DFT results

compound & symmetry & functional & result \\
\hline
Pb$_{2}$UO$_{5}$ & P2/m, monoclinic & r²SCAN & calculated density 9.34 g cm⁻³; decomposition energy ΔE$_{d}$ (compound minus competing phases) 82 meV per atom; E$_{coh}$ per atom 5.41 eV atom⁻¹ \\
LaRuP & P4/nmm, tetragonal & r2SCAN+rVV10 & calculated density 6.93 g cm⁻³; decomposition energy ΔE$_{d}$ (compound minus competing phases) 110 meV per atom; E$_{coh}$ per atom 5.93 eV atom⁻¹; D(E$_{F}$) 0.09 per eV per atom \\
CaRuZnH$_{6}$ & F$\bar{4}$3m, cubic & PBEsol & calculated density 4.62 g cm⁻³ \\
Ga15AlO16(OH)16 & P2 & r²SCAN & calculated density 5.37 g cm⁻³ \\
Cs2Zn8O9 & R-3m & r2SCAN+rVV10 & calculated density 5.32 g cm⁻³; E$_{coh}$ per atom 3.65 eV atom⁻¹ \\
TiSnO$_{3}$ & I4/m, tetragonal & r²SCAN & calculated density 4.95 g cm⁻³; decomposition energy ΔE$_{d}$ (compound minus competing phases) 51 meV per atom; E$_{coh}$ per atom 5.80 eV atom⁻¹ \\
antiperovskite Ba3SnO & Pm-3m & r2SCAN+rVV10 & calculated density 5.65 g cm⁻³; decomposition energy ΔE$_{d}$ (compound minus competing phases) -69 meV per atom; E$_{coh}$ per atom 4.27 eV atom⁻¹; D(E$_{F}$) 0.02 per eV per atom \\
NpOTe & P4/nmm & r²SCAN & calculated density 9.20 g cm⁻³; decomposition energy ΔE$_{d}$ (compound minus competing phases) -14 meV per atom; E$_{coh}$ per atom 5.64 eV atom⁻¹; D(E$_{F}$) 0.03 per eV per atom \\
Rb3Cd2Br2F5 & I4/mmm & r²SCAN & calculated density 4.69 g cm⁻³; decomposition energy ΔE$_{d}$ (compound minus competing phases) 4 meV per atom; E$_{coh}$ per atom 3.36 eV atom⁻¹ \\
K$_{2}$Na$_{8}$Ba$_{2}$O$_{7}$ & P$\bar{3}$m1, trigonal & r²SCAN & calculated density 3.39 g cm⁻³; decomposition energy ΔE$_{d}$ (compound minus competing phases) 17 meV per atom; E$_{coh}$ per atom 3.41 eV atom⁻¹ \\
Ba$_{5}$Al$_{4}$SnO$_{13}$ & P6$_{3}$/mmc, hexagonal & r²SCAN & calculated density 5.75 g cm⁻³; decomposition energy ΔE$_{d}$ (compound minus competing phases) 63 meV per atom; E$_{coh}$ per atom 5.82 eV atom⁻¹ \\
Sr$_{3}$ThN$_{3}$ & Pm$\bar{3}$m, cubic & r²SCAN & calculated density 6.14 g cm⁻³; decomposition energy ΔE$_{d}$ (compound minus competing phases) 150 meV per atom; E$_{coh}$ per atom 4.69 eV atom⁻¹; D(E$_{F}$) 0.08 per eV per atom \\